## C₉H₁₀ClN₃O in P1̄
r2SCAN+rVV10 results
formation energy: -0.17 eV/atom

## C₂H₁₂O₄S in P2₁/c
r2SCAN+rVV10 results
formation energy: -0.66 eV/atom